Compound & Space group & Case & Functional & Remark & Result \\
\hline
β-Si$_{3}$N$_{4}$ & P6$_{3}$/m & (C$_{N}$–O$_{N}$) defect complex, most stable geometry for each charge state & HSE06 & the pair may not be bound; not checked against measurements & relaxation volume (charge +2, Fermi level at the valence band top) 0.6 Å³; relaxation volume (charge +2, Fermi level at the conduction band bottom) 5.0 Å³; slope of the formation energy with tensile biaxial strain in the (001) plane (charge +2, Fermi level at the valence band top) -191 meV/%; slope of the formation energy with tensile strain under uniaxial stress along [100] (charge +2, Fermi level at the valence band top) -55 meV/% \\
3C-SiC & - & point defect Ti$_{Si}$, most stable geometry for each charge state & HSE06 & not checked against measurements & relaxation volume (charge 0) 5.2 Å³; slope of the formation energy with tensile biaxial strain in the (001) plane (charge 0) -101 meV/%; slope of the formation energy with tensile strain under uniaxial stress along [110] (charge 0) -53 meV/% \\
C & Fd-3m & Ti on C's site, in its lowest form at each charge & DD-r2SCAN & - & relaxation volume (charge 0) 11.2 Å³; slope of the formation energy with tensile biaxial strain in the (001) plane (charge 0) -586 meV/%; slope of the formation energy with tensile strain under uniaxial stress along [110] (charge 0, minimum over orientations) -397 meV/%; slope of the formation energy with tensile strain under uniaxial stress along [110] (charge 0, maximum over orientations) -184 meV/% \\
intermetallic Pt$_{2}$Al$_{3}$ & P-3m1 & point defect N$_{i}$ & r2SCAN & - & relaxation volume (180-site supercell) 7.3 Å³; distance from the defect atom to the nearest Al atom 1.89 Å; Bader charge of the N defect atom -2.21 e \\
zinc oxide (ZnO) & - & (Al$_{Zn}$–V$_{Zn}$) defect complex, most stable geometry for each charge state & DD-r2SCAN & not checked against measurements & relaxation volume (charge +1, Fermi level at the valence band top) 2.1 Å³; relaxation volume (charge +1, Fermi level at the conduction band bottom) 4.6 Å³; slope of the formation energy with tensile biaxial strain in the (001) plane (charge +1, Fermi level at the valence band top) -4 meV/%; slope of the formation energy with tensile strain under uniaxial stress along [100] (charge +1, Fermi level at the valence band top, minimum over orientations) -9 meV/%; slope of the formation energy with tensile strain under uniaxial stress along [100] (charge +1, Fermi level at the valence band top, maximum over orientations) 3 meV/% \\
m-HfO$_{2}$ & - & (Sn$_{Hf}$–V$_{O}$) defect complex, most stable geometry for each charge state & r2SCAN & not checked against measurements & relaxation volume (charge 0) -0.6 Å³; slope of the formation energy with tensile biaxial strain in the (001) plane (charge 0) 21 meV/%; slope of the formation energy with tensile strain under uniaxial stress along [100] (charge 0) 37 meV/% \\
diamond-cubic Ge & Fd-3m & N on Ge's site, in its lowest form at each charge & HSE06 & - & relaxation volume (charge +1, Fermi level at the valence band top) -25.4 Å³; relaxation volume (charge +1, Fermi level at the conduction band bottom) -17.2 Å³; slope of the formation energy with tensile biaxial strain in the (001) plane (charge +1, Fermi level at the valence band top) 149 meV/%; slope of the formation energy with tensile strain under uniaxial stress along [110] (charge +1, Fermi level at the valence band top) 73 meV/% \\
BN & F-43m & (C$_{N}$–O$_{N}$) defect complex, most stable geometry for each charge state & r2SCAN & not checked against measurements & relaxation volume (charge 0) 2.3 Å³; slope of the formation energy with tensile biaxial strain in the (001) plane (charge 0, minimum over orientations) -91 meV/%; slope of the formation energy with tensile biaxial strain in the (001) plane (charge 0, maximum over orientations) -84 meV/%; slope of the formation energy with tensile strain under uniaxial stress along [110] (charge 0, minimum over orientations) -52 meV/%; slope of the formation energy with tensile strain under uniaxial stress along [110] (charge 0, maximum over orientations) -36 meV/% \\
magnesium oxide (MgO) & - & (V$_{Mg}$–V$_{Mg}$) defect complex, most stable geometry for each charge state & DD-r2SCAN & not checked against measurements & relaxation volume (charge -2, Fermi level at the valence band top) 6.8 Å³; relaxation volume (charge -2, Fermi level at the conduction band bottom) -13.9 Å³ \\
HfSi & Pnma & off-center Cl on Hf's site & r2SCAN & - & relaxation volume (192-site supercell) 8.7 Å³; distance from the defect atom to the nearest Hf atom 2.54 Å; displacement of the Cl defect atom from the center of its site 1.19 Å; Bader charge of the Cl defect atom -0.85 e \\
α-Al2O3 & R-3c & N on O's site next to a vacancy of Al, in its lowest form at each charge & r2SCAN & not checked against measurements & relaxation volume (charge -1, Fermi level at the valence band top) 3.8 Å³; relaxation volume (charge -1, Fermi level at the conduction band bottom) -4.2 Å³ \\
NiSi & Pnma & Ga on Ni's site & r2SCAN & - & relaxation volume (192-site supercell) 8.2 Å³; distance from the defect atom to the nearest Si atom 2.42 Å; Bader charge of the Ga defect atom 0.22 e \\
intermetallic Os$_{2}$Al$_{3}$ & I4/mmm & off-center N_Os & r2SCAN & - & relaxation volume (245-site supercell) 1.7 Å³; distance from the defect atom to the nearest Al atom 1.82 Å; displacement of the N defect atom from the center of its site 1.26 Å; Bader charge of the N defect atom -2.63 e \\
rutile GeO$_{2}$ & P4$_{2}$/mnm & point defect Cu$_{Ge}$, most stable geometry for each charge state & HSE06 & not checked against measurements & relaxation volume (charge -1, Fermi level at the valence band top) 2.2 Å³; relaxation volume (charge -1, Fermi level at the conduction band bottom) -6.2 Å³ \\
monoclinic ZrO$_{2}$ & P2$_{1}$/c & (F$_{O}$–V$_{O}$) defect complex, in the most stable geometry along its diffusion pathway & PBEsol & the pair may not be bound; a rival form or path lies close; not checked against measurements & relaxation volume (charge +3, Fermi level at the valence band top) -2.5 Å³; relaxation volume (charge +3, Fermi level at the conduction band bottom) 0.3 Å³ \\
Mo3Al & Pm-3n & interstitial C & r2SCAN & - & relaxation volume (216-site supercell) 9.9 Å³; distance from the defect atom to the nearest Mo atom 1.89 Å \\
wurtzite GaN & P63mc & interstitial Ga, in its lowest form at each charge & HSE06 & not checked against measurements & relaxation volume (charge +3, Fermi level at the valence band top) 15.2 Å³; relaxation volume (charge +3, Fermi level at the conduction band bottom) 33.5 Å³; slope of the formation energy with tensile biaxial strain in the (001) plane (charge +3, Fermi level at the valence band top) -371 meV/%; slope of the formation energy with tensile strain under uniaxial stress along [100] (charge +3, Fermi level at the valence band top) -126 meV/% \\
Si & - & (B$_{Si}$–O$_{i}$) defect complex, most stable geometry for each charge state & r2SCAN & - & relaxation volume (charge -1, Fermi level at the valence band top) -6.2 Å³; relaxation volume (charge -1, Fermi level at the conduction band bottom) -3.4 Å³; slope of the formation energy with tensile biaxial strain in the (001) plane (charge -1, Fermi level at the valence band top, minimum over orientations) 38 meV/%; slope of the formation energy with tensile biaxial strain in the (001) plane (charge -1, Fermi level at the valence band top, maximum over orientations) 52 meV/%; slope of the formation energy with tensile strain under uniaxial stress along [110] (charge -1, Fermi level at the valence band top, minimum over orientations) -36 meV/%; slope of the formation energy with tensile strain under uniaxial stress along [110] (charge -1, Fermi level at the valence band top, maximum over orientations) 79 meV/% \\
aluminum nitride (AlN) & - & (Ge$_{Al}$–V$_{N}$) defect complex, most stable geometry for each charge state & DD-r2SCAN & not checked against measurements & relaxation volume (charge +2, Fermi level at the valence band top) 1.9 Å³; relaxation volume (charge +2, Fermi level at the conduction band bottom) 15.9 Å³; slope of the formation energy with tensile biaxial strain in the (001) plane (charge +2, Fermi level at the valence band top) 175 meV/%; slope of the formation energy with tensile strain under uniaxial stress along [100] (charge +2, Fermi level at the valence band top, minimum over orientations) 47 meV/%; slope of the formation energy with tensile strain under uniaxial stress along [100] (charge +2, Fermi level at the valence band top, maximum over orientations) 70 meV/% \\
nickel silicide (Ni$_{3}$Si) & Pm-3m & point defect V$_{Si}$ & r2SCAN & it's magnetic in only some functionals & relaxation volume (216-site supercell) -3.0 Å³; distance from the vacant site to the nearest Ni atom 2.44 Å \\
sinoite (Si$_{2}$N$_{2}$O) & - & point defect B$_{Si}$, most stable geometry for each charge state & r2SCAN & not checked against measurements & relaxation volume (charge +1, Fermi level at the valence band top) -11.3 Å³; relaxation volume (charge +1, Fermi level at the conduction band bottom) -0.7 Å³ \\
InGaZnO4 & P2/m & Ga on Zn's site next to interstitial O, with its cations ordered, in its lowest form at each charge & HSE06 & not checked against measurements & relaxation volume (charge -1, Fermi level at the valence band top) 9.5 Å³; relaxation volume (charge -1, Fermi level at the conduction band bottom) 5.8 Å³; slope of the formation energy with tensile biaxial strain in the (001) plane (charge -1, Fermi level at the valence band top) -279 meV/%; slope of the formation energy with tensile strain under uniaxial stress along [100] (charge -1, Fermi level at the valence band top) -76 meV/% \\
HfZrO4 & Pc & interstitial Ga, an ordered alloy, in the lowest form on its migration path & r2SCAN & a rival form or path lies close; not checked against measurements & relaxation volume (charge +3, Fermi level at the valence band top) 19.0 Å³; relaxation volume (charge +3, Fermi level at the conduction band bottom) 25.2 Å³ \\
bixbyite In$_{2}$O$_{3}$ & Ia-3 & point defect Hg$_{In}$, most stable geometry for each charge state & r2SCAN & not checked against measurements & relaxation volume (charge +1, Fermi level at the valence band top) 3.9 Å³; relaxation volume (charge +1, Fermi level at the conduction band bottom) 9.3 Å³; slope of the formation energy with tensile biaxial strain in the (001) plane (charge +1, Fermi level at the valence band top, minimum over orientations) -58 meV/%; slope of the formation energy with tensile biaxial strain in the (001) plane (charge +1, Fermi level at the valence band top, maximum over orientations) -31 meV/%; slope of the formation energy with tensile strain under uniaxial stress along [110] (charge +1, Fermi level at the valence band top, minimum over orientations) -67 meV/%; slope of the formation energy with tensile strain under uniaxial stress along [110] (charge +1, Fermi level at the valence band top, maximum over orientations) 46 meV/% \\
cubic Sc$_{2}$O$_{3}$ & - & point defect N$_{O}$, most stable geometry for each charge state & HSE06 & not checked against measurements & relaxation volume (charge 0) 2.4 Å³ \\
gallium phosphide (GaP) & - & (N$_{P}$–H$_{i}$) defect complex, most stable geometry for each charge state & HSE06 & not checked against measurements & relaxation volume (charge 0) -6.6 Å³; slope of the formation energy with tensile biaxial strain in the (001) plane (charge 0) 41 meV/%; slope of the formation energy with tensile strain under uniaxial stress along [110] (charge 0, minimum over orientations) -29 meV/%; slope of the formation energy with tensile strain under uniaxial stress along [110] (charge 0, maximum over orientations) 69 meV/% \\
alpha-Ti & - & point defect S$_{Ti}$ & r2SCAN & the same calculation in PBEsol missed its lab check & relaxation volume -7.6 Å³; slope of the formation energy with tensile biaxial strain in the (001) plane -2 meV/%; slope of the formation energy with tensile strain under uniaxial stress along [100] (minimum over orientations) -83 meV/%; slope of the formation energy with tensile strain under uniaxial stress along [100] (maximum over orientations) 164 meV/% \\
Ir & - & (Si$_{Ir}$–V$_{Ir}$) defect complex, in the most stable geometry along its diffusion pathway & RPBE & the same calculation in PBEsol missed its lab check & relaxation volume -6.8 Å³ \\
α-quartz SiO$_{2}$ & - & (C$_{O}$–H$_{i}$) defect complex, most stable geometry for each charge state & HSE06 & not checked against measurements & relaxation volume (charge +1, Fermi level at the valence band top) 4.4 Å³; relaxation volume (charge +1, Fermi level at the conduction band bottom) 21.3 Å³; slope of the formation energy with tensile biaxial strain in the (001) plane (charge +1, Fermi level at the valence band top) -11 meV/%; slope of the formation energy with tensile strain under uniaxial stress along [100] (charge +1, Fermi level at the valence band top, minimum over orientations) -23 meV/%; slope of the formation energy with tensile strain under uniaxial stress along [100] (charge +1, Fermi level at the valence band top, maximum over orientations) 12 meV/% \\
vanadium silicide (VSi$_{2}$) & P6$_{2}$22 & point defect H$_{i}$, H at its preferred site, with 2 V and 2 Si in its coordination shell & r2SCAN & rough, from a coarse k-mesh & relaxation volume 2.7 Å³ \\
HfSiO$_{4}$ & I4$_{1}$/amd & point defect Bi$_{Hf}$, most stable geometry for each charge state & DD-r2SCAN & not checked against measurements & relaxation volume (charge +1, Fermi level at the valence band top) 0.8 Å³; relaxation volume (charge +1, Fermi level at the conduction band bottom) 4.6 Å³; slope of the formation energy with tensile biaxial strain in the (001) plane (charge +1, Fermi level at the valence band top) 12 meV/%; slope of the formation energy with tensile strain under uniaxial stress along [100] (charge +1, Fermi level at the valence band top) 6 meV/% \\
intermetallic NiAl & Pm-3m & point defect Zr$_{Al}$ & r2SCAN & - & relaxation volume (216-site supercell) 10.9 Å³; distance from the defect atom to the nearest Ni atom 2.56 Å; Bader charge of the Zr defect atom 1.47 e \\